{"formula": "Mn3FeO4", "sg": "P222", "xc": "r2SCAN+U", "remark": "the magnetic order is undecided", "net moment [μB per atom]": 0.1}
{"formula": "Ta5Si3B", "sg": "P63/mcm, No. 193", "xc": "r²SCAN", "net moment [μB per atom]": 0.0}
{"formula": "Sn2Mn", "sg": "I4/mcm, No. 140", "xc": "PBE", "net moment [μB per atom]": 0.0}
{"formula": "EuSeO4", "sg": "I41/a", "xc": "r²SCAN", "remark": "the magnetic order is undecided", "net moment [μB per atom]": 1.2}